Computed values

DFT-LDA predicts that KLaTi2O6 [P4/mmm] (+2.4% shear strain between [100] and [001]) has a calculated Eg of 1.76 eV.
DFT (PBEsol) gives SnGe₂SiO₈ [No. 44] a cell length a of 6.269 angstrom, a unit-cell parameter b of 6.371 angstrom, a cell parameter along the c axis of 5.855 angstrom, a theoretical density of 5.967 g/cc, a mean NN distance of 1.854 angstrom and a shortest Si nearest-neighbour distance of 1.794 angstrom.
DFT-LDA gives Al₄Te₂SeS [No. 156] a lowest q = 0 optical phonon frequency ν_opt (minus sign if imaginary) of 21.60 cm⁻¹.
DFT (PBEsol) predicts that TaZn3 [Pm-3m] has a theoretical density of 10.80 g/cc, a mean NN distance of 2.737 angstrom, a cell length a of 3.870 angstrom and a mean distance d_avg of the 12 nearest atoms from the Zn site of 2.737 angstrom.
PET-OMat-S (machine-learned potential) gives Li₂Ni₃Ga [No. 166] (biaxial ε∥ = +1%, (101̄0) plane) a strain energy of 1.479 meV atom⁻¹ and an average in-plane stress (σxx + σyy)/2 (tensile > 0) of 1.774 GPa.
DFT (PBEsol) gives InAl2N3 [Cm] an average volume per atom of 12.0 A^3/atom.
DFT (PBE) predicts that Ba₂ZrPbO₆ [No. 123] has an average volume per atom of 15.6 A^3/atom.
DFT (PBEsol) gives Tl₆SiGeF₁₄ [No. 65] ((100)-plane biaxial strain: +2.4%, cell clamped out of plane) (remark: doubtful) a hole effective mass mh* harmonically averaged over directions of 1.213 m_e.
r2SCAN meta-GGA predicts that InGaAl2P4 [Pmm2] has a calculated lowest direct bandgap of 1.939 eV.
PBE+D3(BJ) gives TaMoSe₄ [No. 187] (+2% uniaxial strain parallel to [112̄0]) a cell length a of 3.356 angstrom, a cell parameter along the c axis of 12.63 angstrom, a theoretical density of 7.895 g/cc, a mean NN distance of 2.556 angstrom, a shortest Ta nearest-neighbour distance of 2.575 angstrom and a maximum first-shell Ta–neighbour separation r_max of 2.591 angstrom.
DFT-LDA gives ZrTi₄Nb₃N₈ [No. 160] (20 GPa) an average DOS within approximately ±0.4 eV of the Fermi level of 0.364 states/eV per atom.
SevenNet-l3i5 (machine-learned potential) predicts that Cd₄Ga₂O₇ [No. 194] (remark: without LO-TO splitting) has a highest Γ-point phonon frequency of 538 cm⁻¹.